Simulation summary

tetragonal YOF [P4/nmm], +1.5% shear strain between [110] and [001]
functional: DFT (LDA)
energy relative to the unstrained cell: 0.393 meV/atom
shear stress: 0.660 GPa

alpha-SnS, -1% biaxial strain in the (100) plane
functional: DFT-PBEsol
remark: doubtful: it relaxed to a cell whose proportions differ from the given one's by over 8%
energy relative to the unstrained cell: 1.379 meV/atom
mean in-plane stress, positive in tension: -0.956 GPa

B1 CaSe, +0.5% uniaxial strain along [111]
functional: DFT-PBEsol
energy relative to the unstrained cell: 0.128 meV/atom
uniaxial stress, positive in tension: 0.350 GPa

ordered Ga₀.₅Al₀.₅N [P4̄m2], +0.8% biaxial strain in the (001) plane
functional: PET-OMat-S (machine-learned potential)
energy relative to the unstrained cell: 1.197 meV/atom
mean in-plane stress, positive in tension: 2.123 GPa

ordered Sc₀.₅Al₀.₅N [R3̄m], -2.4% uniaxial strain along [11-20], other dimensions held
functional: DFT-r2SCAN
energy relative to the unstrained cell: 9.366 meV/atom
uniaxial stress, positive in tension: -12.63 GPa

PtSSe [C2/m], -1.2% biaxial strain in the (100) plane
functional: rVV10
energy relative to the unstrained cell: 3.415 meV/atom
mean in-plane stress, positive in tension: -2.083 GPa

lonsdaleite Si, +0.75% biaxial strain in the (0001) plane
functional: DFT-r2SCAN
energy relative to the unstrained cell: 1.685 meV/atom
mean in-plane stress, positive in tension: 1.770 GPa

In3Al2P3As2 [Imm2], -2% biaxial strain in the (001) plane
functional: WC
energy relative to the unstrained cell: 6.043 meV/atom
mean in-plane stress, positive in tension: -1.998 GPa

Au, -1.5% uniaxial strain along [001]
functional: OFR2
remark: doubtful: the k-mesh, or the interpolation on it, may be too coarse
energy relative to the unstrained cell: -0.574 meV/atom
uniaxial stress, positive in tension: 0.152 GPa

Ba3MoO6 [C2/m], +2% biaxial strain in the (010) plane
functional: DFT-PBEsol
energy relative to the unstrained cell: 6.293 meV/atom
mean in-plane stress, positive in tension: 2.951 GPa

SrCaZnAs2 [Cmc21], +1.6% biaxial strain in the (100) plane, other dimensions held
functional: PET-OMAD-S (machine-learned potential)
energy relative to the unstrained cell: 3.685 meV/atom
mean in-plane stress, positive in tension: 1.468 GPa

IrPdCuGa intermetallic [F4̄3m], +2% biaxial strain in the (001) plane, other dimensions held
functional: PET-MAD-S 1.6 (machine-learned potential)
energy relative to the unstrained cell: 13.70 meV/atom
mean in-plane stress, positive in tension: 7.814 GPa